Computed values

At the HSE06 on r²SCAN geometries level, a Ga atom (bonded to 4 O; 2.46 Å from the defect) at an O vacancy holding two H (charge +2; as one H on metal and a hydroxyl; the missing O was bonded to 2 In and 1 Zn; nearest metals In at 2.0 Å, Zn at 2.5 Å, Zn at 2.8 Å, Zn at 3.7 Å and Ga at 4.0 Å) in amorphous InGaZnO4 of low density (4.75 g/cm³) (remark: such values missed their lab check; a learned potential made the glass; includes a lasting rearrangement of the glass) shows a gallium-71 quadrupolar coupling C_Q of 22.3 MHz.